First-principles data

rev-vdW-DF2 predicts that Si₃H₈* → SiH₃SiHSiH₃* + H* over RuSi(110) in the CsCl structure type, Ru/Si-terminated, carrying 6.2 CO/nm² (0.97 nm² cell) (remark: this method missed its lab check on clean surfaces' barriers; an adsorbed state may be short-lived; the barrier may be too high, as the path starts above the reactants' lowest state) has an activation energy of the reverse reaction from the separately adsorbed products of 0.96 eV. r²SCAN predicts that O diffusion along the Σ13 (510)[001] symmetric tilt grain boundary in fcc Cu (remark: this method missed its lab check) has a segregation energy referenced to the solute's lowest-energy site in bulk Cu (negative values favor segregation) of -1.34 eV. HSE06-D3//r2SCAN+rVV10 predicts that CHF3 adsorbed on aminated monoclinic HfO2(001), with 3.8 bridging NH2 and 3.8 bridging OH per nm² (coverage 0.95 per nm², intact) (remark: not checked against measurements; the surface is metastable, as it has a lower form) has an adsorbate binding energy Eb (more negative = stronger binding) of -0.37 eV. r²SCAN gives a complex of an In vacancy and a Ga-on-Zn antisite in indium gallium zinc oxide InGaZnO₄ (No. 10) (with its cations ordered, on the In site with 6 O neighbours at a mean 2.19 Å, net spin 1 μB at charge -1 and 0 μB at charge -2) a configuration coordinate displacement ΔQ for the -1/-2 transition of 1.53 amu^½ Å and a maximum ionic displacement between the -1 and -2 charge states of 0.09 Å. r2SCAN on HSE06 geometries gives Ta on Al's site in wurtzite AlN (P63mc) (charge -1, spin 3/2, about Cs symmetry, nucleus: Al with 4 N at 1.85 to 1.92 Å, 2.93 Å from the atom with the most spin, mean of 2 alike) (remark: sensitive to the k-mesh; the sign means little, as η is near 1) a ²⁷Al quadrupolar coupling constant of 1.92 MHz. BEEF-vdW on rev-vdW-DF2 geometries predicts that an ordered monolayer of the alkene C13H24 (Si-H* + R-CH=CH2 → Si-CH2CH2R*, R = undec-10-enyl) on H–Si(111) (one H on each surface Si) (3.13 molecules per nm², 2 per cell) (remark: not checked against measurements) has an average reaction energy per adsorbate (uncoated surface and gas as reference, negative = favourable) of -1.83 eV. HSE06 on r2SCAN+rVV10 geometries gives zinc blende AlN with Ga on 8.33% of the cation sites and Gd on 8.33% of the cation sites (stress-free, one quasi-random Al40Ga4Gd4N48 cell) (remark: not checked against measurements; 4f levels left out) a valence band top measured from that of the wurtzite phase, using anion alignment of -0.23 eV and a CBM offset from the wurtzite phase with alignment at the anions of -0.54 eV. ωB97M-V/C-PCM//B3LYP-D4 gives hydrolysis of the Ge–Si bond in the SiGe cluster model GeH₂(SiH₃)-SiH₃ by H2O in aqueous solution (6 further explicit waters, in pure water, direct path with no adduct) (remark: this method missed its lab check; in ωB97M-V/SMD it lies below a neighboring minimum, so is no barrier from that side) a TS2 free energy vs. free reactants (2 H transfers, 25 °C) of 188.1 kJ mol⁻¹. ωB97M-V/SMD//B3LYP-D4 gives the aqueous oxidation of the Si-H bond of SiH2(OH)-H by peracetic acid (3 further explicit waters, etchant at 1 mol/L, multistep oxidation) (remark: this method missed its lab check; in ωB97M-V/SMD it lies below a neighboring minimum, so is no barrier from that side) a TS2 free energy vs. free reactants (2 H transfers, 25 °C) of 63.3 kJ mol⁻¹. RPBE ΔSCF on r2SCAN+rVV10 geometries gives a C atom (bonded to 3 H and N; one of 2 alike) of intact adsorbed SiMe3(NMe2) on bare Pd(111) (coverage 0.95 per nm²) (remark: its lab check passed, but had no case like this) a BE(C 1s) relative to the Fermi edge with single-line experimental calibration of 285.13 eV. rev-vdW-DF2 gives SiCl₄(a) → SiCl₃(a) + Cl(a) on Si-terminated Mo₃Si(110) predosed to a coverage of 14.8 F atoms/nm² (1.35 nm² cell) (remark: this method missed its lab check on clean surfaces' barriers; the layer has a lower arrangement that the search missed; the barrier may be too high, as the path starts above the reactants' lowest state; the surface itself rearranges; the layer rearranges into a higher form than its reference, and a lower one may exist; may include a further rebuilding of the surface; no saddle was found on the path; the clean surface's value is doubtful) a ΔE_max of the proposed path (covered − clean surface, gas-phase reference) of 2.03 eV. G0W0@ωB97X-D3(BJ)//ωB97X-D3(BJ) predicts that gaseous CoO(OH) (name: hydroxooxocobalt) (remark: not checked against measurements) has a BE of occupied level 1 (levels counted from the highest, degeneracies grouped) of 10.9 eV, a BE of occupied level 2 (levels counted from the highest, degeneracies grouped) of 10.9 eV, a BE of occupied level 3 (levels counted from the highest, degeneracies grouped) of 11.2 eV, a BE of occupied level 4 (levels counted from the highest, degeneracies grouped) of 11.3 eV, a BE of occupied level 5 (levels counted from the highest, degeneracies grouped) of 11.7 eV and a BE of occupied level 6 (levels counted from the highest, degeneracies grouped) of 11.8 eV. GGA-PBEsol predicts that the band of the torsion of CH3 bonded to three Mo (mixed with the rock of CH3 bonded to three Mo; one mode per cell) at the reacting site before the step Me* + H* → CH4 (earlier: CH4 dissociates at a bond to H) on pristine Mo(110) slab (1.1 nm² cell) (remark: not checked against measurements) has an integrated IR absorption intensity per cell, polarised along the surface normal of 0.0 km/mol. rev-vdW-DF2 gives CHCCCH on Ir(100) a minimum bond length from adsorbed-species carbon to surface iridium of 2.12 Å, a C–H bond length in the adsorbate of 1.10 Å and a largest C-C bond length inside the adsorbate of 1.43 Å. HSE06 predicts that C on O's site next to interstitial Li in α-quartz SiO2 (P3221) (in its lowest form at each charge) (remark: not checked against measurements) has a V_rel (q = 0) of 10.3 Å3. r2SCAN with semicore states gives an O atom (bonded to 1 Ga and 3 Zn at 1.84 to 2.13 Å) in amorphous oxide of Ga and Zn in the atomic ratio 1:2 (defect-free, quenched sample 6) (remark: such values missed their lab check; a learned potential made the glass; the sign means little, as η is near 1) a ¹⁷O NMR quadrupolar coupling parameter C_Q of 2.18 MHz. RPBE ΔSCF on r2SCAN+rVV10 geometries predicts that an O atom (bonded to C and Si, and to Ti of the surface; one of 2 alike) of intact adsorbed Si(OEt)4 on clean (001)-oriented C54 TiSi₂ surface (coverage 0.64 per nm²) (remark: its lab check passed, but had no case like this; the thin slab distorts; the surface is metastable, as it has a lower form) has a BE(O 1s) relative to the Fermi edge with single-line experimental calibration of 531.68 eV. harmonic transition-state theory on RPBE//rev-vdW-DF2 gives RuF₅* + AlCl₃* -> AlCl₃F* + RuF₄* on Al/Ru-terminated RuAl (110) (remark: the path may rise further; only an estimate, as no saddle converged; further bonds break past the saddle) a log10 of the site-normalized forward rate constant in s⁻¹ at unit coverages, 200 °C of 8.6, a log10 of the site-normalized forward rate constant in s⁻¹ at unit coverages, 300 °C of 9.3, a log10 of the site-normalized forward rate constant in s⁻¹ at unit coverages, 400 °C of 9.8 and a log10 of the reverse reaction rate per site in s⁻¹ at unit coverages and 300 °C of -1.5. GGA-PBEsol predicts that interstitial K in β-CSi (in the lowest form on its migration path) (remark: not checked against measurements) has an algebraically smallest eigenvalue of Pij, the elastic dipole tensor, in the +1 charge state with EF at the valence-band edge (positive if the crystal expands) of 10.6 eV, a median eigenvalue of Pij for q = +1 and EF = Ev (positive = lattice expansion) of 10.6 eV and a largest principal elastic dipole component, q = +1, Fermi level referenced to and set at the VBM (positive sign for lattice dilation) of 57.1 eV. DD-PBE0 on HSE06 geometries predicts that a complex of a N-on-O substitution and an Al-on-Zr substitution in m-O₂Zr (charge +1, spin 1/2, on the O site with 3 Zr at a mean 2.09 Å, about C1 symmetry) (remark: this charge is never the stable one) has a total spin-up minus spin-down population of the Al atoms of 0.00 electrons, a total spin-up minus spin-down population of the N atoms of 0.78 electrons, a total spin-up minus spin-down population of the O atoms of 0.21 electrons and a total spin-up minus spin-down population of the Zr atoms of 0.00 electrons. r²SCAN predicts that a Si vacancy near the interface of SiO2 on 4H-SiC(11-20) (0.7 Å into the 4H-SiC from interface 1, at a site bonded to 3 C + 1 O) (remark: one site in one model; the defect moves or rebonds away from this site; includes a wider rearrangement of the stack; the same calculation in HSE06 missed its lab check) has an effective correlation energy U_eff at charge state +1 of 1.29 eV. GGA-PBEsol predicts that amorphous Ti54N36O10 (melt-quenched) (remark: one sample is partly crystalline; a learned potential made the glass) has a typical nearest-neighbour O–O separation of 2.71 Å, a typical O–N distance (closest N to each O) of 2.68 Å, a typical O–Ti distance (closest Ti to each O) of 1.95 Å, a typical nearest-neighbour N–N separation of 2.74 Å, a typical N–Ti distance (closest Ti to each N) of 1.99 Å and a typical nearest-neighbour Ti–Ti separation of 2.72 Å. HISS predicts that interstitial O atom in the vicinity of the a-Al₂O₃/a-InGa₃Zn₂O₈ interface (4.4 Å into the amorphous InGa3Zn2O8 from interface 1, bonded to 1 In + 2 O at charge +2, bonded to 1 Ga + 1 In + 1 Zn at charge -2, Fermi level at the VBM of amorphous InGa3Zn2O8, against O2 molecules) (remark: one site in one model; its depth differs with its charge; not checked against measurements) has a defect formation energy in charge state +2 of -2.32 eV and a defect formation energy in charge state +1 of -0.90 eV. rev-vdW-DF2 gives Al(N(CH3)2)F2 adsorbed on Al-terminated Ni2Al3(10-11) an adsorption-induced change in zero-point energy of 0.02 eV, a work function change upon adsorption at one adsorbate per 1.21 nm² of 0.28 eV and a highest harmonic vibrational frequency of the adsorbate of 2982 cm^-1. PBEsol on HSE06 geometries gives an Au-on-Ge substitution in rutile GeO₂ (charge 0, spin 1/2, about C2h symmetry, nucleus: O with 2 Ge at 1.82 to 1.84 Å and 1 Au at 2.10 Å, 2.1 Å from the atom with the most spin, mean of 2 alike) a ¹⁷O isotropic hyperfine coupling constant of -83.6 MHz, an A_dip(¹⁷O) (A∥ = A_iso + 2A_dip) of -31.0 MHz, a ¹⁷O quadrupole coupling constant of 8.42 MHz and a N↑ − N↓ in the atom's Voronoi cell of 0.188 electrons. r2SCAN on r2SCAN+rVV10 geometries gives a surface N atom (bonded to 2 Si, and to Zn of the adsorbate; level with the adsorbate-free surface's top heavy atom; one of 2 alike) beside intact adsorbed ZnEt2 on bare (101̄0) face of beta-Si₃N₄ (coverage 0.76 per nm²) (remark: at best metastable, as a reacted form is lower) a ground-state QTAIM charge of N of -2.16 e, a Bader atomic charge q(N) in the core-hole final state, hole charge counted of -1.64 e and a spread of the N 1s initial-state shifts across like atoms (highest minus lowest) of 0.11 eV. ωB97M-V/SMD//B3LYP-D4 gives the transition state in the aqueous cleavage of the Si-Si bond of SiH2-Si on an edge of a ten-atom cage cut from silicon and capped with H, as on a (100) face (a cluster model of silicon) by HF with H3O⁺ (3 further explicit waters, etchant at 1 mol/L, its parts already together, direct path with no adduct; at this point: Si-F forms, Si-Si breaks and 4 H transfers) a Wiberg bond order between the central Si and the leaving Si of 0.12, an IAO-derived charge of the silicon center of 0.86 e, an IAO charge on the leaving Si of -0.29 e and a Wiberg index of the developing Si···F bond of 0.54. HISS predicts that an O vacancy defect near the interface of an amorphous SiO₂ film with a β-Ga₂O₃(2̄01) substrate (1.0 Å into the β-Ga2O3 from interface 1, at a site bonded to 3 Ga + 1 Si) (remark: one site in one model; a metastable level in HSE06; not converged with the cell's size; the same calculation in HSE06 missed its lab check) has a (+2/+1) CTL referenced to the VBM of β-Ga₂O₃ of 4.69 eV. HSE06 predicts that a La-on-Bi substitution in rhombohedral Bi₂Te₃ (No. 166) has a distance between La and its nearest neighbor Te in the 0 charge state of 3.20 Å and a Δr(La) from the lattice site, q = 0 of 0.08 Å. LAK ΔSCF on r2SCAN geometries predicts that an O atom (neighbours Zn at 1.93 Å (which has 3 O), In at 2.19 Å (6 O), In at 2.20 Å (6 O), In at 2.32 Å (5 O); 2.56 Å from the defect) at an O vacancy (charge +2; the missing O was bonded to 2 In and 2 Zn; nearest metals Zn at 2.4 Å, In at 2.5 Å, Zn at 2.7 Å, In at 2.8 Å and Zn at 2.9 Å) in amorphous oxide of In and Zn in the atomic ratio 1:1 (remark: not checked against measurements; a learned potential made the glass; without the cell's charged background, about 0.2 eV higher per unit of positive charge) has an O 1s core-level binding energy shift relative to the O average in the defect-free film of 0.44 eV. PBEsol on HSE06 geometries gives Mg on Al's site next to Zn on Al's site in α-Al2O3 (R-3c) (charge +1, spin 3/2, about C1 symmetry, nucleus: Zn with 5 O at 1.90 to 2.07 Å, part of the defect, 5.62 Å from the atom with the most spin) (remark: the isotropic part lacks core polarization) an isotropic part of the zinc-67 hyperfine coupling of -15.9 MHz and a ⁶⁷Zn anisotropic hyperfine constant b (A∥ = a + 2b) of -3.27 MHz. rev-vdW-DF2 gives the reaction Ti(CH3CH(CH3)O)4* → TiO(CH3CH(CH3)O)3* + CH3CHCH3* on N/Ti-terminated TiN(100) (remark: this method missed its lab check) an activation energy from the adsorbed reactant of 1.17 eV and an ETS − E(gas-phase reactant) of -2.74 eV.